First-principles data

Compound	Symmetry	Case	Method	Smallest zinc–tellurium separation at maximum stress between atoms that were neighbours at zero strain [Å]	d_max(Zn–Te) at peak stress over pairs that are neighbors at zero strain [Å]
ZnTe	F-43m, cubic	under uniaxial tension along [111], all other stress components relaxed	r2SCAN	2.66	2.99